We ran DFT (PBEsol) on Cu3BiSe4 [C2/m] (remark: without LO-TO splitting) and found that its highest phonon wavenumber at q = 0 (without LO–TO splitting) is 249 cm^-1.
When InPS2Se2 [P1, no. 1] is calculated with DFT (PBEsol), the bulk elastic modulus is 20 GPa.